compound & case & theory & remark & transition-state destabilization relative to the clean surface, both energies referenced to the gas (positive = less stable) [eV] \\
\hline
the reaction (CH3)3CNH2* → (CH3)3CNH* + H* on Mo(110) precovered with 10.7 F per nm² & 1.12 nm² cell & r2SCAN+rVV10//rev-vdW-DF2 & the same calculation in rev-vdW-DF2 missed its lab check on clean surfaces' barriers; the layer has a lower arrangement that the search missed; the layer rearranges into a higher form than its reference, and a lower one may exist & 0.23 \\
Cl loss from SiCl$_{2}$* to give SiCl* and Cl* on the Si-terminated (110) facet of Mo$_{3}$Si already carrying 14.8 F adatoms per nm² & 1.35 nm² cell & optB88-vdW//rev-vdW-DF2 & the same calculation in rev-vdW-DF2 missed its lab check on clean surfaces' barriers; the layer has a lower arrangement that the search missed; the barrier may be too high, as the path starts above the reactants' lowest state; the surface itself rearranges; counts from the reactant's rearranged layer; the top may be too high, as its layer is in a higher form than the reactant's; may include a further rebuilding of the surface; only an estimate, as no saddle converged & 1.57 \\
the reaction AlH(CH3)2* → Al(CH3)2* + H* on Al-terminated RuAl(100) precovered with 3.1 (Cp) per nm² & 1.61 nm² cell & rev-vdW-DF2 & this method missed its lab check on clean surfaces' barriers; it binds differently on the clean surface; the clean surface's cell may differ in width & 0.83 \\
formation of Al(CH$_{3}$)$_{2}$* and H* from AlH(CH$_{3}$)$_{2}$* on the Al/Rh-terminated RhAl(110) slab with CH$_{2}$CHCH$_{2}$ preadsorbed at a surface density of 3.0 nm⁻² & 1.01 nm² cell & rev-vdW-DF2 & this method missed its lab check on clean surfaces' barriers; the clean surface's value is doubtful & 0.15 \\
reaction Al(N(CH3)2)3* → Al(N(CH3)2)2* + N(CH3)2* on Al/Ni-terminated NiAl(110) precovered with 2.4 dmap per nm² & 1.64 nm² cell, dmap: 1-dimethylamino-2-propoxide & RPBE//rev-vdW-DF2 & the layer has a lower arrangement that the search missed; the surface itself rearranges; the layer rearranges into a higher form than its reference, and a lower one may exist & 2.30 \\
cleavage of SiH$_{3}$CH$_{3}$* into SiH$_{2}$CH$_{3}$* and H* on the (100) face of Co/Si-terminated CoSi predosed with 3.2 Me-amd per square nanometre & 1.56 nm² cell, Me-amd: N,N'-dimethylacetamidinate & optB88-vdW//rev-vdW-DF2 & the same calculation in rev-vdW-DF2 missed its lab check on clean surfaces' barriers; the layer has a lower arrangement that the search missed; the clean surface's cell may differ in width & 1.08 \\
the reaction Nb(CH3)3Cl2* → Nb(CH2)(CH3)2Cl2* + H* on Si-terminated NbSi2(10-12) precovered with 13.7 Si per nm² & 1.53 nm² cell & rev-vdW-DF2 & this method missed its lab check on clean surfaces' barriers; the layer has a lower arrangement that the search missed; it binds differently on the clean surface & 1.66 \\
reaction Rh(acac)(cod)* → Rh(cyclo[CH2CH2CHCHCH2CHCHCH])(acac)* + H* on Rh(111) precovered with 4.5 C2H5 per nm² & 1.57 nm² cell, acac: acetylacetonate, cod: 1,5-cyclooctadiene & r2SCAN+rVV10//rev-vdW-DF2 & the same calculation in rev-vdW-DF2 missed its lab check on clean surfaces' barriers; the slab's lower magnetic state isn't used; it binds differently on the clean surface & 2.43 \\